Computed values

[DFT (PBEsol)] aluminum vacancy diffusion along the Σ3(112)[1-10] STGB in CsCl-structured RuAl (remark: not checked against measurements): activation energy for migration along [1-10] = 3.06 eV
[DFT (PBEsol)] diffusion of the Al self-interstitial along the coincidence interface of Al3Sc(111) with Ta-terminated WC-type TaN(0001), coincidence-site match of 1:4 surface cells, θ = 0°, TaN strain -1.6%, -1.6% (remark: the same calculation in r2SCAN missed its lab check; an idealized interface): activation energy for migration along [10-1] = 0.32 eV, activation energy for migration along [-12-1] = 0.32 eV, minimum migration barrier over directions, relative to the bulk value = 0.28 eV, migration barrier in the easiest direction minus the bulk's, plus the segregation energy = -0.70 eV